As₅AlN₃P₃ (P3m1)
functional: DFT (PBEsol)
mean atomic volume: 19 A^3/atom